Simulation summary

With LAK on r2SCAN geometries, we obtain for an O atom (bonded to 1 In, 1 Ga and 1 Zn; to 1 In, 1 Ga and 2 Zn without the defect; 3.61 Å from the defect) at an O vacancy holding two H (charge 0; as one H on metal and a hydroxyl; the missing O was bonded to 3 In; nearest metals In at 2.0 Å, In at 2.1 Å, In at 2.3 Å, Zn at 3.0 Å and Zn at 3.2 Å) in amorphous InGaZnO4 (remark: such values missed their lab check; a learned potential made the glass; it may ionize in a larger cell; includes a lasting rearrangement of the glass) an electric quadrupole coupling constant C_Q of the O-17 nucleus of 5.37 MHz.